r2SCAN+rVV10 gives NaBi2PaS6 (space group R3) an electron density-of-states effective mass of 19 m_0, a N_C (300 K) of 2.1e+21 per cm³, a gap to the next-higher conduction band of 0.07 eV, a m_h of 0.81 m_0, a valence band DOS mass of 0.79 m_0 and an effective DOS N_v (T = 300 K) of 1.8e+19 per cm³.
r2SCAN+rVV10 predicts that RbNpS2 (space group P63/mmc) has a VBM offset between the two spin channels of 2.36 eV and a conduction band edge splitting ΔE_c between spin channels of 0.49 eV.